DFT results

Formula & System & Theory & Remark & d$_⊥$ from the sheet mid-plane [Å] & Bader charge of Pt [e] & Site-projected moment of Pt (Hirshfeld scheme) [μ_B] & Spin moment of the whole cell (N↑ − N↓) [μ_B] & Distance of closest approach between Pt and Se atoms [Å] & Distance of closest approach between Pt and W atoms [Å] \\
\hline
one Pt atom on free-standing pristine monolayer 1H-WSe2, at 2% biaxial tension & at the transition state for passing through & r2SCAN+rVV10 & the top is a crossing of two electronic states & 1.13 & -0.43 & 0.03 & 0.0 & 2.36 & 2.49 \\